{"compound": "HCOOH* → HCO* + OH* on C6H6/Mo(110) (C6H6 precoverage = 1.7 nm⁻²)", "system": "lateral cell area: 1.75 nm²", "method": "RPBE//rev-vdW-DF2", "remark": "the clean surface's cell may differ in width", "TS energy shift, covered minus clean surface, gas-referenced [eV]": 0.10}
{"compound": "reaction Rh(EtCp)(cod)* → Rh(cyclo[C(CHCH3)CHCHCHCH])(cod)* + H* on Rh(111) precovered with 7.6 O per nm²", "system": "1.57 nm² cell, cod: 1,5-cyclooctadiene", "method": "rev-vdW-DF2", "remark": "this method missed its lab check on clean surfaces' barriers; the layer has a lower arrangement that the search missed; the layer rearranges into a higher form than its reference, and a lower one may exist; the search may have missed a lower arrangement of the layer; it binds differently on the clean surface", "TS energy shift, covered minus clean surface, gas-referenced [eV]": 0.67}